First-principles data

[revPBE] ZrS₂, 2D sheet, using the ZrSe₂ cell parameters: calculated band gap Eg = 1.47 eV
[PET-OMat-S (machine-learned potential)] orthorhombic Ti₂TaVSi₄ (space group Pmmm), ε_[100] = +2.4%, uniaxial: E_strain = 3.585 meV atom⁻¹, uniaxial stress (+ tensile, − compressive) = 3.254 GPa
[vdW-DF-cx] rhombohedral ZrTaGe₂ (space group R-3m) (remark: doubtful: it includes the strain energy of another functional's geometry): heat of formation = -0.40 eV per atom
[SevenNet-0 (machine-learned potential)] tetragonal Ba₂TiSnO₆ (space group P4/mmm), ε_[100] = +0.75%, uniaxial: E_strain = 0.493 meV atom⁻¹, uniaxial stress (+ tensile, − compressive) = 1.505 GPa
[PET-OMat-S (machine-learned potential)] orthorhombic KLuSeTe (space group Pmm2): average volume per atom = 42.4 Å^3/atom
[DFT-PBEsol] orthorhombic Sr₂HfTiO₆ (space group Amm2): effective mass of electrons = 2.22 m0
[DFT-PBEsol] trigonal ordered Sn₀.₂₅Si₀.₇₅ (space group P3m1), ε_[1-100] = +1.2%, uniaxial: average volume per atom = 23.4 Å^3/atom
[DFT-PBE] tetragonal LaRu₂Ge₂ (space group I4/mmm), under biaxial strain of +2% in the (110) plane, other dimensions fixed: density of states within about 0.2 eV of the Fermi energy = 0.469 states/eV per atom, E_strain = 12.03 meV atom⁻¹, mean in-plane stress σ∥ (positive = tensile) = 4.717 GPa
[PET-OMat-S (machine-learned potential)] rhombohedral Cd₅Hg₃S₇Se (space group R3m), +4.5% strain along the [0001] axis, no transverse cell relaxation: E_strain = 13.61 meV atom⁻¹, uniaxial stress (+ tensile, − compressive) = 3.509 GPa
[rVV10] trigonal Ge₂As₂Te₅ (space group P-3m1), +2.4% (0001) biaxial strain: length of lattice vector a = 4.328 Å, c = 16.49 Å, ρ_calc = 5.791 g/cm3, mean nearest-neighbour distance = 2.991 Å, minimum distance from As to its nearest neighbors = 2.922 Å, longest As bond length in the first coordination shell = 3.118 Å [measured: unstrained Ge2As2Te5 (trigonal, P-3m1): a = 4.084, c = 17.01 Å, density 6.3 g/cm³ (X-ray density)]
[AM05] vacancy-ordered double perovskite Rb₂SnCl₆, ε_[110] = -3%, uniaxial (remark: doubtful): directionally averaged hole effective mass (harmonic mean) = 1.544 m0
[DFT-HSE06] tetragonal TiVO₄ (space group I-4m2), +3.6% strain along the [001] axis, no transverse cell relaxation: magnetization M = 0.17 μ_B/atom
[MEAM (force field)] CoNi3Al4 (space group Im-3m), -0.5% biaxial strain in the (001) plane: E_strain = -0.157 meV atom⁻¹, mean in-plane stress σ∥ (positive = tensile) = 0.398 GPa
[DFT-PBE] rhombohedral TiTa₂Nb₂N₅ (space group R3m): average volume per atom = 10.6 Å^3/atom
[DFT (LDA)] monoclinic Cd₂MnTe₃ (space group Cm), +3% strain along the [010] axis, no transverse cell relaxation: largest single-site spin moment (m_max) = 4.593 μ_B
[rev-vdW-DF2] monoclinic H₂MnO₂ (space group C2/m), ε_[100] = -1%, uniaxial: length of lattice vector a = 5.665 Å, lattice constant b = 3.329 Å, c = 4.638 Å, ρ_calc = 3.378 g/cm3, mean nearest-neighbour distance = 1.221 Å, minimum distance from H to its nearest neighbors = 0.980 Å [measured: unstrained H2MnO2 (trigonal, P-3m1): density 3258 kg/m³ (286 K)]
[vdW-DF-cx] cubic Ag (space group Im-3m): mean magnitude of the group velocity on the Fermi surface = 13.99 10⁵ m/s, elastic stiffness c11 = 107.2 GPa, elastic stiffness c12 = 114.3 GPa, elastic stiffness c44 = 72.94 GPa
[DFT-PBE] Cd3ZnS4 (space group Pm), +1% biaxial strain in the (001) plane, other dimensions held: calculated band gap Eg = 1.21 eV
[r²SCAN+rVV10] trigonal TaMoSe₃Te (space group P3m1), ε_[1-100] = -1%, uniaxial: calculated band gap Eg = 0.00 eV
[PET-MAD-S 1.6 (machine-learned potential)] tetragonal KSrI₃ (space group P4/mbm): average volume per atom = 48.3 Å^3/atom
[PBE+D3(BJ)] orthorhombic AuCuO₄ (space group Amm2), pressure: 2 GPa: length of lattice vector a = 4.447 Å, c = 9.869 Å, ρ_calc = 8.206 g/cm3, volumetric change = -2.983 %
[PET-OMat-S+D3(BJ) (machine-learned potential)] CdZnNBr (space group R3m): elastic stiffness c11 = 141.0 GPa, elastic stiffness c12 = 61.65 GPa, elastic stiffness c13 = 29.76 GPa, elastic stiffness c33 = 104.2 GPa, elastic stiffness c44 = 0.67 GPa
[DFT-PBE] tetragonal EuRu₂GaAs (space group I4mm): largest single-site spin moment (m_max) = 6.474 μ_B
[LAK] B1 AgCl: K0 = 46 GPa [measured: bulk modulus 44.17 GPa (rock salt, single crystal, from stiffness constants)]
[DFT-PBEsol] orthorhombic In₃PAs₂ (space group Pmm2), under biaxial strain of +2% in the (001) plane, other dimensions fixed (remark: without LO-TO splitting): highest Γ-point phonon frequency = 298 cm^-1
[DFT-PBEsol] CaPd5 (space group P6/mmm), +2.25% shear strain between [11-20] and [0001]: density of states within about 0.2 eV of the Fermi energy = 0.852 states/eV per atom, E_strain = 1.629 meV atom⁻¹, shearing stress = 1.318 GPa
[DFT-PBEsol] bcc Nb: density of states within about 0.2 eV of the Fermi energy = 1.445 states/eV per atom, mean magnitude of the group velocity on the Fermi surface = 5.853 10⁵ m/s
[GFN1-xTB (tight binding)] zinc-blende InP, +1.2% (001) biaxial strain: lowest zone-centre optic mode frequency (negative when imaginary) = 326.5 cm^-1
[HSE06@PBE] Si2N2O (space group Cmc21), +1% uniaxial strain along [100]: calculated smallest direct gap = 6.308 eV
[DFT-PBEsol] frohbergite (FeTe₂) (remark: without LO-TO splitting): highest Γ-point phonon frequency = 278 cm^-1
[DFT-PBE] orthorhombic InAlPSb (space group Pmm2): average volume per atom = 28.0 Å^3/atom
[PET-OMat-S (machine-learned potential)] trigonal MgHgZn₂S₄ (space group P3m1), +2.4% (0001) biaxial strain: E_strain = 8.346 meV atom⁻¹, mean in-plane stress σ∥ (positive = tensile) = 2.341 GPa